Simulation summary

Compound  Space group  System  Functional  Result
rhombohedral Co3Cu4  R3m, #160  copper-site gold (Au_Cu) (site 3 of 4), 6.25% Au  r²SCAN  DOS within ~0.4 eV of EF 0.545 states/eV per atom; spin polarisation in the vicinity of the Fermi level -48.35 %; net spin magnetization integrated over the cell 21 μ_B; largest on-site spin moment 1.857 μ_B
A15 Nb3Si  Pm-3n  Ge substituting for Si, 1 in 8  r²SCAN  lattice parameter a 5.105 angstrom; average distance from the dopant site to its 12 nearest neighbors 2.880 angstrom; per-atom volume change ΔV/V0 0.389 %
Ba3Ca  Fm-3m  neutral Ca vacancy, 32-atom cell  GGA-PBEsol  average outward movement of the atoms coordinating the defect site -0.119 angstrom; largest atomic shift in the host crystal 0.233 angstrom
(110)-oriented rock-salt ScSe surface  Fm-3m, #225  3.8 Å film  HSE  calculated bandgap energy 0.0 eV
La5As4S  I4/mmm  -  GGA-PBEsol  volume 28 Å^3/atom
(10-10)-oriented hexagonal TaIrAl surface  P-62m, #189  6.4 Å film  r²SCAN  E_surf 2.7 J m-2
monoclinic Ge3SiC  Cm, #8  -  AM05  DOS within ~0.4 eV of EF 0.077 states/eV per atom
(11-20)-oriented trigonal BaSrCu2Si2 surface  P-3m1, #164  4.1 Å film  r²SCAN  DOS within ~0.2 eV of EF 0.842 states/eV per atom